Simulation summary

crystal, space group, system, theory, remark, result
NbAl3, I4/mmm, "D022 structure, under a constant hydrostatic pressure of 8 GPa, in tension along [100], other stresses relaxed, stress and strain counted from the hydrostatic state", RPBE, -, true tensile stress (at 1% tensile strain) 2.28 GPa; true tensile stress (at 2.5% tensile strain) 5.63 GPa; true tensile stress (at 5% tensile strain) 11.0 GPa; true tensile stress (at 7.5% tensile strain) 15.9 GPa; true tensile stress (at 10% tensile strain) 20.1 GPa; true tensile stress (at 12.5% tensile strain) 23.2 GPa
V, Im-3m, "under uniaxial tension along [111], all other stress components relaxed", r2SCAN, past the first instability in r2SCAN, true tensile stress (at 42.5% tensile strain) 32.6 GPa
Nb, Im-3m, "under uniaxial tension along [111], all other stress components relaxed", r2SCAN, -, true tensile stress (at 10% tensile strain) 6.21 GPa; true tensile stress (at 12.5% tensile strain) 9.32 GPa; true tensile stress (at 15% tensile strain) 12.6 GPa; true tensile stress (at 17.5% tensile strain) 15.5 GPa; true tensile stress (at 20% tensile strain) 18.3 GPa; true tensile stress (at 22.5% tensile strain) 20.9 GPa
RhSi (rhodium silicide), P213, "B20 structure, tension along [111], transverse stresses relaxed", RPBE, -, true tensile stress (at 1% tensile strain) 2.30 GPa; true tensile stress (at 2.5% tensile strain) 5.47 GPa; true tensile stress (at 5% tensile strain) 9.94 GPa; true tensile stress (at 7.5% tensile strain) 13.3 GPa; true tensile stress (at 10% tensile strain) 15.4 GPa; true tensile stress (at 12.5% tensile strain) 15.8 GPa
Ru, Fm-3m, "uniaxial strain εzz, z ⊥ (110), εxx = εyy = εxy = 0", RPBE, past the first instability in r2SCAN, true tensile stress (at 24% tensile strain) 46.2 GPa; true tensile stress (at 27% tensile strain) 45.0 GPa
TaAl3, I4/mmm, "D022 structure, in tension along [101], other stresses relaxed", PBEsol, -, true tensile stress (at 1% tensile strain) 2.55 GPa; true tensile stress (at 2.5% tensile strain) 6.02 GPa; true tensile stress (at 5% tensile strain) 10.9 GPa; true tensile stress (at 7.5% tensile strain) 14.7 GPa; true tensile stress (at 10% tensile strain) 17.3 GPa; true tensile stress (at 12.5% tensile strain) 18.8 GPa
Al-Sc compound Al3Sc, Pm-3m, "L12 phase, under P = 4 GPa, tensile loading along [100], remaining stress components relaxed, stress and strain referred to the hydrostatically compressed state", PBEsol, past the first instability in r2SCAN, true tensile stress (at 45% tensile strain) 21.9 GPa; true tensile stress (at 47.5% tensile strain) 21.9 GPa; true tensile stress (at 50% tensile strain) 21.7 GPa; true tensile stress (at 52.5% tensile strain) 21.5 GPa
ZnTe, F-43m, "in tension along [110], other stresses relaxed", r2SCAN, -, true tensile stress (at 1% tensile strain) 0.68 GPa; true tensile stress (at 2.5% tensile strain) 1.60 GPa; true tensile stress (at 5% tensile strain) 2.99 GPa; true tensile stress (at 7.5% tensile strain) 4.18 GPa; true tensile stress (at 10% tensile strain) 5.19 GPa; true tensile stress (at 12.5% tensile strain) 5.96 GPa